Simulation summary

Q: What does r2SCAN on r2SCAN+rVV10 geometries give for a Hf atom (bonded to H and 4 Cl) of intact adsorbed HfCl4 on β-Si3N4(0001) with 6.0 Si-H and 6.0 NH per nm² (surface concentration Γ = 0.67 nm⁻²)?
A: The ground-state Bader charge of Hf is 2.32 e.

Q: What does HSE06-D3//r2SCAN+rVV10 give for Ti(NMe2)4 adsorbed on hydroxylated β-Ga2O3(010), with 5.8 terminal OH and 5.8 bridging OH per nm² (coverage 0.73 per nm², reacted: TiC8H25N4 (with H from the surface, on O)) (remark: not checked against measurements; other products may be lower)?
A: The energy of reactive adsorption from the gas phase, negative for exothermic adsorption is -1.54 eV.

Q: What does RPBE + transition-state theory with a kT/h prefactor give for a Si dangling bond (backed by two Si and one Ge, a model of the Pb1 centre) near the interface of SiO2 on Si0.75Ge0.25(001) strained to the silicon lattice (1.0 Å into the Si0.75Ge0.25 from interface 1, total charge 0, reaction: Si• + H2S → Si-SH + H) (remark: one path at one site in one model; an end point may not be fully relaxed; not checked against measurements)?
A: The decadic logarithm of the forward rate constant in 1/s, corrected for zero-point energy, at 125 °C is -7.8 and the decadic logarithm of the forward rate constant in 1/s, corrected for zero-point energy, at 400 °C is 0.9.

Q: What does DD-r2SCAN give for W on Hf's site in HfO2 (Pca21) (net spin 3 μB at charge -1 and 2 μB at charge -2) (remark: one charge is never the lowest (negative U); such values missed their lab check)?
A: The E_opt (vertical), electron photoionization to the conduction band from charge -2 is 2.59 eV and the vertical photoluminescence energy for hole capture at charge -2 is 4.28 eV.

Task: estimate the ωB97M-V/SMD//B3LYP-D4 result for the third transition state in the aqueous cleavage of the Si-N bond of Si(NHSiH3)F2-NHSiH3 (a cluster model of silicon nitride) by two HF (3 further explicit waters, etchant at 1 mol/L, its parts already together, associative path; at this point: H transfer).
Answer: Si–N(leaving group) Wiberg bond index 0.57, q_IAO(central Si) 1.96 e and IAO partial charge of the leaving nitrogen atom -0.97 e

Q: What does r2SCAN meta-GGA give for ZrSi2 (Cmcm) (C49 structure, axes c < a < b, in tension along [001], other stresses relaxed) (remark: past the first instability in r2SCAN)?
A: The shortest Si–Si bond length at peak stress among bonds present in the unstrained crystal is 2.69 angstrom, the largest separation of initially neighboring silicon atoms at the highest stress reached is 2.89 angstrom, the min. Zr-Si distance at max. stress (neighbors defined at zero strain) is 2.78 angstrom and the d_max(Zr–Si) at peak stress over pairs that are neighbors at zero strain is 3.05 angstrom.

Q: What does one-shot HSE06 on r2SCAN+rVV10 orbitals and geometries give for free-standing ZnO(110) film, zinc blende (F-43m), 10 cation layers (indexed using lattice parameters 4.5, 4.5 and 4.5 Å, 2×2 simulation cell, 3 H2O per 58 Å² added to each of the two surfaces) (remark: this method missed its lab check; sensitive to the arrangement of H; the k-mesh can miss a band edge)?
A: The ionisation energy I from bulk Ev (mean of top and bottom faces) is 5.85 eV.

Task: estimate the optB88-vdW//rev-vdW-DF2 result for loss of a C atom from CC(CF3)O* to the Ir(100) surface, leaving CF3CO* + C* (remark: the same calculation in rev-vdW-DF2 missed its lab check).
Answer: energy barrier for the surface reaction from the adsorbed initial state 0.88 eV

Task: estimate the PBEsol on HSE06 geometries result for the Sn(Si)–Cr(i) center in Si (charge +1, spin 5/2, about C2v symmetry, nucleus: Si with 4 Si at 2.33 to 2.35 Å, 4.8 Å from the atom with the most spin, mean of 2 alike).
Answer: net spin within the atom's Voronoi cell 0.021 electrons

Task: estimate the ωB97M-V/SMD//B3LYP-D4 result for the aqueous cleavage of the Si-Si bond of SiH3-SiH3 (a cluster model of silicon) by F⁻ (2 additional explicit water molecules, 1 M etchant, associative mechanism) (remark: this method missed its lab check; no saddle was found, so a constrained structure stands in for it; in ωB97M-V/SMD it lies below a neighboring minimum, so is no barrier from that side).
Answer: Gibbs free energy of TS2 (Si–Si bond cleavage) relative to the separated reactants at 25 °C 63.9 kJ mol⁻¹

Task: estimate the r2SCAN meta-GGA result for an O atom (bonded to 2 In and 2 Zn; to 3 In and 1 Zn without the defect; 3.35 Å from the defect) at an O vacancy with one H 3.7 Å away (charge +1; as H on metal; the missing O was bonded to 3 In and 1 Zn; the metals nearest to the vacant site are Zn at 1.6 Å, In at 2.1 Å, In at 2.6 Å, Zn at 3.0 Å and In at 3.0 Å) in amorphous 5:1:3 indium-gallium-zinc oxide (remark: not checked against measurements; a learned potential made the glass; without the cell's charged background, about 0.2 eV higher per unit of positive charge; with the core hole its sign may differ).
Answer: O 1s XPS binding energy shift (initial-state approximation) referenced to the mean of all O sites in the defect-free film -0.55 eV and initial-state chemical shift of the O 1s XPS binding energy from the same atom's defect-free value -0.29 eV

Q: What does ωB97X-D3(BJ) give for the reactant complex of the gas-phase ligand exchange Ir(hfac)(CO)2 + BH3 → IrH(CO)2 + BH2OC(CF3)(CHC(CF3)(O)) (singlet; hfac: hexafluoroacetylacetonate)?
A: The r(B–O) for the bond made in the reaction is 3.20 angstrom and the Mayer bond order of the B–O bond formed in the reaction is 0.00.

Q: What does DD-r2SCAN give for the N(O)–v(O) center in tetragonal HfSiO4 (I4_1/amd) (most stable geometry for each charge state) (remark: not checked against measurements)?
A: The defect relaxation volume in charge state +1 at EF = E_VBM is 2.4 Å^3, the relaxation volume (charge state +1, electron reservoir at the CBM) is 6.3 Å^3, the biaxial strain coefficient of the formation energy ((001) plane, tensile strain positive) in charge state +1, Fermi energy at the valence-band maximum is -58 meV/%, the strain derivative of the defect formation energy for uniaxial stress along [100] (tensile strain positive), charge state +1, EF at the VBM, minimum over defect orientations is -91 meV/% and the max ∂E_form/∂ε for [100] uniaxial stress, tension positive, maximum taken over orientations, charge state q = +1, εF = VBM is 36 meV/%.

Q: What does r2SCAN meta-GGA give for an In atom (bonded to 5 O; to 4 O without the defect; 2.64 Å from the defect) at interstitial H (charge +1; as a hydroxyl; nearest metals In at 2.6 Å, In at 2.7 Å, In at 3.1 Å, In at 3.3 Å and In at 3.4 Å) in a-In2O3 (remark: not checked against measurements; a learned potential made the glass; includes a lasting rearrangement of the glass; without the cell's charged background, about 0.2 eV higher per unit of positive charge; with the core hole its sign may differ)?
A: The In 1s XPS binding energy shift (initial-state approximation) referenced to the mean of all In sites in the defect-free film is 0.15 eV and the initial-state chemical shift of the In 1s XPS binding energy from the same atom's defect-free value is 0.09 eV.

Task: estimate the r2SCAN meta-GGA result for an In atom (bonded to 5 O; to 6 O without the defect; 2.62 Å from the defect) at an O vacancy (charge +2; the missing O was bonded to 1 In, 1 Ga and 2 Zn; nearest metals Zn at 2.2 Å, Ga at 2.3 Å, Zn at 2.4 Å, In at 2.6 Å and Zn at 3.4 Å) in amorphous 2:1:3 indium-gallium-zinc oxide (remark: such values missed their lab check, which had only other elements; a learned potential made the glass).
Answer: ¹¹⁵In quadrupolar coupling constant C_Q 193 MHz and EFG asymmetry parameter η 0.45

Task: estimate the PBEsol ΔSCF on r2SCAN+rVV10 geometries result for an O atom (bonded to C and Si, and to Zr of the surface; accepting an H bond from O; one of 3 alike) of intact adsorbed Si(nPr)(OMe)3 on OH-terminated m-ZrO2(-111) (4.5 bridging OH nm⁻²) (surface concentration Γ = 0.75 nm⁻²) (remark: not checked against measurements; a bond of the surface opens).
Answer: core-level O 1s binding-energy shift (relative to O bonded to C and Si in gaseous Si(nPr)(OMe)3) -0.40 eV

Q: What does r2SCAN+rVV10 give for wurtzite Zn0.67Mg0.33O with 8.33% Na on the cation sublattice compensated by V_O on 4.17% of O sites (unstressed, disorder represented by a single Zn28Mg16Na4O46 quasirandom cell)?
A: The average Born effective charge of Zn perpendicular to the c axis is 1.96 e, the average cc component of the Born effective charge tensor of Zn is 2.04 e, the average Born effective charge of Mg perpendicular to the c axis is 1.86 e, the average cc component of the Born effective charge tensor of Mg is 1.91 e, the average Born effective charge of Na perpendicular to the c axis is 1.04 e and the average cc component of the Born effective charge tensor of Na is 1.06 e.

Task: estimate the r2SCAN meta-GGA result for tetragonal MoSi2(110) ∥ Ru(0001) coincidence interface with Sb on an Si site (Γ = 1/1.24 atoms/nm², 7:19 interface supercell, twisted by 4.2°, Ru lattice strained 1.6% and 1.3%) (remark: this method missed its lab check; an idealized interface, with no sites tried inside the Ru; the conductor would break within itself first).
Answer: free-surface minus interface segregation energy per solute atom (Rice-Wang, negative = embrittling), with the solute on the Ru fracture surface -2.58 eV and ΔW_sep (solute on the Ru fracture surface) -0.33 J m-2

Q: What does r2SCAN-D4//ωB97M-V give for the gas-phase reaction Mo(thd)3 + NH3 → Mo(NH2)(thd)2 + Hthd (thd: 2,2,6,6-tetramethyl-3,5-heptanedionato) (remark: not checked against measurements; the saddle lies below the separated products; a lower saddle may have been missed; the barrier from the reactants' complex may be much higher)?
A: The one-step enthalpic barrier at 298 K, measured from the isolated reactants is 154.7 kJ mol⁻¹.

Task: estimate the r2SCAN+rVV10 on rescaled r2SCAN geometries result for the V_B–Cl complex in hexagonal ZrB2 (P6/mmm) (Cl coordination: 3 B + 6 Zr) (remark: not checked against measurements).
Answer: binding energy of interstitial chlorine to the vacancy excluding ZPE (positive for attraction) 6.48 eV and Cl–vacancy binding energy (relative to interstitial Cl, positive for attraction, with r2SCAN ZPE correction) 6.54 eV

Task: estimate the HSE06 hybrid DFT result for an Ag(Ta) center in ferroelectric LiTaO3 (R3c) (remark: less sure for a partly filled d or f shell; a charge may not be stable; the host's gap is unsure).
Answer: acceptor ionization energy (0/-) 1.63 eV, Ec − ε(0/-) 3.80 eV, ε(-/2-) − Ev 1.79 eV and Ec − ε(-/2-) 3.63 eV

Task: estimate the r2SCAN+rVV10 with HSE06 band edges result for a Ni(Al) center in tetragonal GaAlSb2 (P-4m2) (ordered alloy) (remark: a charge may not be stable; this method missed its lab check).
Answer: minimum stable charge state -2 e

Q: What does r2SCAN meta-GGA give for the polar-face SiO2/4H-SiC interface with a hollow-site C adatom dangling bond backed by three Si (model 3) (0.5 Å into the amorphous SiO2 from interface 1, the Si face, (0001), of 4H-SiC against SiO2, total charge 0, reaction: C• + H2 → C-H + H) (remark: one path at one site in one model; the products have a lower arrangement; the same calculation in HSE06 missed its lab check)?
A: The final-state energy on the reaction path, measured from the unreacted neutral dangling bond and isolated H2 is 0.07 eV.

Q: What does PBEsol + non-self-consistent spin-orbit coupling on rescaled r2SCAN geometries give for a free-standing 0.79 nm thick (100) film of PtAl2 (Fm-3m) (5 atomic layers, both faces Al-terminated, 300 K, current along [011]) (remark: not checked against measurements)?
A: The ballistic conductance normalised to width is 6.71 G₀/nm, the ballistic electrical conductance divided by cross-section area is 0.662 ×10¹⁵ S/m², the Sharvin conductance per unit area relative to the bulk value is 0.772 and the conductivity relative to bulk at the same constant relaxation time is 0.645.

Task: estimate the HSE06-D3(BJ)//r2SCAN+rVV10 result for the reaction Ta-O-H* + SiH3(NiPr2) → Ta-O-SiH3* + HNiPr2 (next cycle's ligand exchange; following O-H* + TaCl5 → O-TaCl4* + HCl and then O-TaCl4* + H2O → O-TaCl3(OH)* + HCl and then O-TaCl3(OH)* + H2O → O-TaCl2(OH)2* + HCl and then O-TaCl2(OH)2* + H2O → O-TaCl(OH)3* + HCl and then O-TaCl(OH)3* + H2O → O-Ta(OH)4* + HCl; the grafted Ta is bonded to one O and one OH of the surface) on (101)-oriented alpha-cristobalite SiO2 with a silanol number of 4.9 OH/nm2 (all single silanols) (computational cell spanning 1.63 nm^2) (remark: the saddle covers only a later part of the step).
Answer: computed band gap Eg of the thin slab with surface states at the transition-state geometry 6.70 eV

Task: estimate the r2SCAN+rVV10 result for BF3 adsorbed on fluorinated anatase TiO2(101), with 5.2 terminal F and 5.2 bridging F per nm² (coverage 0.86 per nm², intact).
Answer: adsorbate net charge from Bader analysis 0.00 e and vacuum level shift upon adsorption 0.04 eV

Task: estimate the PW6B95-D3(BJ)//ωB97X-D3(BJ) result for the gas-phase ligand-exchange reaction CoCl2 + SiH2I2 → CoClI + SiH2ClI (remark: not checked against measurements).
Answer: reaction enthalpy ΔHr (298 K) -29.2 kJ mol⁻¹

Q: What does HSE06 ΔSCF on r2SCAN+rVV10 geometries give for an S atom (in C2H5S; bonded to C, and to 3 La of the surface) of reacted EtSH (split into C2H5S (on La) and H (on O)) on clean hexagonal La2O3(0001) (surface concentration Γ = 0.83 nm⁻²) (remark: its lab check passed, but had no case like this; other products may be lower; a little less sure, as it converged slowly)?
A: The S 2p3/2 BE (vs. E_vac of the adsorbate-free surface, one-point calibration to experiment) is 165.80 eV.

Task: estimate the HSE06 hybrid DFT result for the La(Al)–Cu(i) center in α-Al2O3 (R-3c) (charge 0, spin 1/2, about C1 symmetry, nucleus: Al with 5 O at 1.81 to 1.99 Å and 1 Cu at 2.17 Å, 2.17 Å from the atom with the most spin) (remark: this charge is never the stable one; the isotropic part lacks core polarization).
Answer: principal ²⁷Al hyperfine coupling of smallest magnitude 523 MHz, principal ²⁷Al hyperfine coupling of second-largest magnitude 523 MHz and largest-magnitude principal component of A(²⁷Al) 601 MHz

Q: What does B2GP-PLYP-D3(BJ)//ωB97X-D3(BJ) give for gaseous TeH(OtBu) (name: (tert-butoxo)hydridotellurium) (remark: not checked against measurements)?
A: The ionisation energy (vertical) is 8.21 eV, the adiabatic electron affinity is 0.72 eV and the vertical detachment energy of the anion is 1.73 eV.

Task: estimate the transition-state theory with Eckart tunneling on CCSD(T)//ωB97X-D3(BJ) result for SiI2(OCH3)2 + HI → SiI3OCH3 + CH3OH (gas-phase protonolysis) (remark: the same calculation in ωB97M-V missed its lab check on rates; its basis overbinds saddles with such heavy atoms, so the barrier is probably too low).
Answer: log10 of the high-pressure-limit rate constant (cm³ molecule⁻¹ s⁻¹) at 100 °C -26.9, log10 of the high-pressure-limit rate constant (cm³ molecule⁻¹ s⁻¹) at 200 °C -24.2, log10 of the high-pressure-limit rate constant (cm³ molecule⁻¹ s⁻¹) at 300 °C -22.4 and log10 of the high-pressure-limit rate constant (cm³ molecule⁻¹ s⁻¹) at 400 °C -21.1

Q: What does DFT (PBEsol) give for grain-boundary diffusion of Sn along the (11-21)[1-100] symmetric tilt boundary of hcp Ru (remark: the same calculation in r2SCAN missed its lab check)?
A: The diffusion barrier of the Sn_RuV_Ru pair along [1-100] is 1.96 eV and the diffusion barrier of the Sn_RuV_Ru pair along [11-2-6] is 1.96 eV.